According to r2SCAN molecular dynamics, the recoil ejection of SiF from the surface of Cl-passivated Si(111) (one Cl per top-layer Si) after substitution of F for Cl at 2.6 nm⁻² (SiF group with 3 Si–Si bonds to the solid and its Si at 2.06 Å below the outermost atom, launched as a whole with 7.731 eV along the outward normal, 1.15 nm² surface cell, T = 0 K, single trajectory) has a spin magnetic moment within the atom-centered spheres of the SiF at 109.73 fs into the trajectory of 0.18 μB and a spin magnetic moment within the atom-centered spheres of the SiF at 135.88 fs into the trajectory of 0.22 μB.